formula  symmetry  theory  result
Rb₂KNb₃O₉  P3m1  HSE06+BSE  binding energy E_b of the lowest-energy direct exciton 0.710 eV; optical reflectivity at a wavelength of 589 nm 14.82 %; optical constant n at 589 nm 2.252
C₇H₅P  Pc  HSE06+BSE  binding energy E_b of the lowest-energy direct exciton 1.739 eV; lowest bright exciton energy 2.828 eV